[Ag(C3H4N2)2]⁺ in aqueous solution, linear, singlet, ligand bound by 2 ring N, protonated at ring N ×2; ligand, in any protonation state: imidazole
functional: B3LYP-D4/C-PCM with no outer waters
bond length from Ag to the ligand's ring N: 2.095 Å